[LDA] AuInSe₂ (space group R3̄m): density of states within about 0.2 eV of the Fermi level = 0.128 states/eV per atom
[PET-OMat-S (machine-learned potential)] BaAgIn6 (space group P4/mmm): formation energy = -0.24 eV per atom
[MS2] MgPdTe (space group F4̄3m): calculated band gap = 0.00 eV
[EAM (force field)] Ag3Al5 (space group Cmm2): shear modulus (Hill average) = 28.70 GPa, Young's modulus (Hill average) = 78.78 GPa, Poisson's ratio (Hill average) = 0.373, longitudinal speed of sound in a polycrystal = 4.976 km/s, transverse speed of sound in a polycrystal = 2.243 km/s, elastic Debye temperature = 294.7 K